{"formula": "Mg₃Ba", "sg": "P6₃/mmc", "case": "(0001) surface plane, d_slab = 8.0 Å", "xc": "LDA", "near-Fermi-level density of states (DOS, window half-width ≈ 0.2 eV) [states/eV per atom]": 0.954}
{"formula": "KErS2", "sg": "R-3m", "xc": "PBEsol", "largest atomic spin magnetic moment [μ_B]": 2.788}
{"formula": "WMo3S2Se6", "sg": "P-6m2", "case": "Te substituting for S, 1 in 6", "xc": "HSE12s", "calculated largest energy gap near the Fermi level [eV]": 0.975, "calculated energy gap between occupied and unoccupied states [eV]": 0.975}
{"formula": "SrI2", "sg": "R-3m", "case": "sheet, 1 layer", "xc": "HSE06+D3", "electron affinity χ [eV]": 2.26}
{"formula": "Ir₃VTi₂", "sg": "P4/mmm", "xc": "PBEsol", "bulk elastic modulus [GPa]": 265}
{"formula": "AlTaHf₂C₃", "sg": "R3m", "case": "neutral vacancy on the Hf sublattice (V_Hf) (site 2 of 2), simulation box of 28 atoms", "xc": "MS-PBEl", "near-Fermi-level density of states (DOS, window half-width ≈ 0.4 eV) [states/eV per atom]": 0.404}
{"formula": "Sn₂Te₅", "sg": "C2/m", "case": "(100) surface plane, d_slab = 5.8 Å", "xc": "LDA", "electron affinity χ [eV]": 3.73}
{"formula": "CuPt₆Hf", "sg": "P4/mmm", "case": "Ni at the Cu position (Ni_Cu), 1 out of 4", "xc": "HSE03", "near-Fermi-level density of states (DOS, window half-width ≈ 0.4 eV) [states/eV per atom]": 0.618, "electron spin polarization in an energy window around EF [%]": 0.76, "largest atomic spin magnetic moment [μ_B]": 1.570}
{"formula": "PtRh₂Ir", "sg": "R3̄m", "case": "(112̄0) surface plane, d_slab = 12.2 Å", "xc": "PBEsol", "vacuum work function [eV]": 4.98}
{"formula": "MgCs₂Cl₄", "sg": "I4/mmm", "case": "(100) surface plane, d_slab = 10.1 Å", "xc": "LDA", "ionisation energy [eV]": 5.64}
{"formula": "zirconium orthogermanate (ZrGeO₄)", "sg": "C2/c", "case": "Fe at the Zr position (Fe_Zr), 1 out of 4", "xc": "N12", "calculated largest energy gap near the Fermi level [eV]": 2.165, "calculated energy gap between occupied and unoccupied states [eV]": 0.027}
{"formula": "Ti₂Hf₃N₅", "sg": "I4/mmm", "case": "Pb at the Hf position (Pb_Hf) (site 2 of 2), 1 out of 15", "xc": "PBEsol", "substitution energy [eV]": 8.04}
{"formula": "Bi₂Zr₄Sb", "sg": "I4̄2d", "case": "Sn at the Sb position (Sn_Sb), 1 out of 4", "xc": "PBEsol", "near-Fermi-level density of states (DOS, window half-width ≈ 0.4 eV) [states/eV per atom]": 0.738}
{"formula": "BaSbAs", "sg": "P3m1", "xc": "PBEsol", "near-Fermi-level density of states (DOS, window half-width ≈ 0.4 eV) [states/eV per atom]": 0.316}
{"formula": "Ga₅N₂PAs₂", "sg": "Cm", "case": "neutral vacancy on the N sublattice (V_N) (site 1 of 2), 30-atom cell, μi = μi(pure element)", "xc": "SOGGA", "remark": "doubtful: it includes the strain energy of another functional's geometry", "defect formation energy [eV]": 0.83}
{"formula": "Al₆Ni₂CoRu₃", "sg": "Amm2", "case": "Ag at the Ru position (Ag_Ru) (next to 8 Al, 2 Co, 1 Ni and 3 Ru), 1 out of 6", "xc": "r²SCAN", "substitution energy [eV]": 1.60}
{"formula": "NiCoFe", "case": "slab model of the (001) surface, around 11 Å in thickness, indices relative to the ordered structure's axes, outermost Fe exchanged for Mn", "xc": "HSE06", "calculated energy gap [eV]": 0.00}
{"formula": "Zn₃Ag₃Mg", "case": "slab model of the (0001) surface, around 9 Å in thickness, indices relative to the ordered structure's axes, outermost Ag exchanged for Hg", "xc": "vdW-DF", "near-Fermi-level density of states (DOS, window half-width ≈ 0.2 eV) [states/eV per atom]": 0.292}
{"formula": "InPdPtZr", "sg": "F4̄3m", "case": "(110) surface plane, d_slab = 6.9 Å", "xc": "r²SCAN", "vacuum work function [eV]": 4.11}
{"formula": "GaFe₃Ta₂", "sg": "P6₃/mmc", "case": "Al at the Ga position (Al_Ga), 1 out of 6", "xc": "r²SCAN", "near-Fermi-level density of states (DOS, window half-width ≈ 0.4 eV) [states/eV per atom]": 0.672, "electron spin polarization in an energy window around EF [%]": 46.63, "net μ_spin per cell [μ_B]": 30.71, "largest atomic spin magnetic moment [μ_B]": 2.074}
{"formula": "Ba₂GeBi₂", "sg": "C2/m", "case": "(010) surface plane, d_slab = 6.9 Å", "xc": "HSE06", "remark": "doubtful: it includes the strain energy of another functional's geometry", "surface energy σ [J/m2]": 0.48}
{"formula": "BiBa₂", "sg": "I4/mmm", "xc": "WC", "remark": "doubtful: it includes the strain energy of another functional's geometry", "E_form [eV per atom]": -0.89}
{"formula": "Cu₄Mg₂Ca", "case": "slab model of the (100) surface, thickness ≈ 8 Å, indices referred to the ordered cell", "xc": "HSE06", "vacuum work function [eV]": 3.83}
{"formula": "IrNiSi", "sg": "F-43m", "case": "Ga substituting for Si, 1 in 8", "xc": "r²SCAN+SOC", "substitution energy [eV]": 1.64}
{"formula": "Sr₃NaSb₂H", "sg": "Immm", "xc": "LDA", "hole eff. mass (directional harmonic avg.) [m_e]": 0.258}
{"formula": "In₅ZnMg₄", "sg": "P1̄", "xc": "r²SCAN-L", "calculated energy gap [eV]": 0.00}
{"formula": "thallium gallium selenide (TlGaSe₂)", "sg": "I4/mcm", "case": "(100) surface plane, d_slab = 4.0 Å", "xc": "evGW0@PBEsol", "calculated energy gap [eV]": 2.59, "expt.": "bulk TlGaSe2 (C2/c): band gap = 1.93 eV (indirect)"}
{"formula": "Al₆Cu₃Ni₂Co", "sg": "Cmmm", "xc": "r²SCAN+rVV10", "near-Fermi-level density of states (DOS, window half-width ≈ 0.4 eV) [states/eV per atom]": 0.268, "electron spin polarization in an energy window around EF [%]": -11.28, "largest atomic spin magnetic moment [μ_B]": 0.935}
{"formula": "Cu₅O₈", "sg": "F4̄3m", "xc": "MACE-MPA-0 (machine-learned potential)", "mean atomic volume [A^3/atom]": 10.9}
{"formula": "Mg2Pb3S5", "sg": "C2/m", "xc": "r²SCAN", "calculated largest energy gap near the Fermi level [eV]": 0.537, "calculated energy gap between occupied and unoccupied states [eV]": 0.537}
{"formula": "Al₅Ag", "sg": "P4/mmm", "case": "Sn at the Al position (Sn_Al) (site 1 of 3), 1 out of 20", "xc": "MACE-MPA-0 (machine-learned potential)", "substitution energy [eV]": 0.60}
{"formula": "CdFrP", "sg": "P4/nmm", "case": "(100) surface plane, d_slab = 11.2 Å", "xc": "PBEsol", "electron affinity χ [eV]": 2.83}